Computed values

At the GGA-PBEsol level, AlGa2Sc2N5 in R3m shows a lowest zone-center optical phonon frequency (negative if imaginary) of 95.60 cm-1, a mean clamped-ion dielectric constant of 8.364, an orientationally averaged refractive index in the long-wavelength limit of 2.892 and an extraordinary minus ordinary refractive index of -0.053.
According to r²SCAN, Cs2MoCl5 in P4/mmm (remark: not the ground state) has a lowest zone-center optical phonon frequency (negative if imaginary) of 42.83 cm-1.
According to PET-MAD-S 1.6+D3(BJ) (machine-learned potential), GeO2 in Ibam (at 6 GPa) has a lowest zone-center optical phonon frequency (negative if imaginary) of 141.9 cm-1.
According to MACE-MPA-0 (machine-learned potential), La2Au4ZnGaIn2 in C222 has a lowest zone-center optical phonon frequency (negative if imaginary) of 31.42 cm-1.
At the GGA-PBEsol level, AgNaTe in Cmme (remark: doubtful) shows a lowest zone-center optical phonon frequency (negative if imaginary) of 11.00 cm-1.
According to GGA-PBEsol, In2AlGa2N5 in R3m has a lowest zone-center optical phonon frequency (negative if imaginary) of 59.03 cm-1.
According to SevenNet-0 (machine-learned potential), CdGe2O5 in C2/c has a lowest zone-center optical phonon frequency (negative if imaginary) of 50.88 cm-1.
At the GGA-PBEsol level, In6Zr3HfMg2 in I4mm (under 1.5 GPa pressure) shows a lowest zone-center optical phonon frequency (negative if imaginary) of 49.48 cm-1.
According to GGA-PBEsol, PtBa2H4 in I4/mmm (in the Sr2PtH4 lattice) has a lowest zone-center optical phonon frequency (negative if imaginary) of 81.60 cm-1.
According to Stillinger-Weber (force field), Cd5S4Se in R3m has a lowest zone-center optical phonon frequency (negative if imaginary) of 49.36 cm-1.
According to r²SCAN, Al4NbTi in F-43m (in the LuNbAl4 lattice) has a lowest zone-center optical phonon frequency (negative if imaginary) of 109.0 cm-1.
According to HSE, CuMn2InTe4 in I-42m has a lowest zone-center optical phonon frequency (negative if imaginary) of 50.15 cm-1.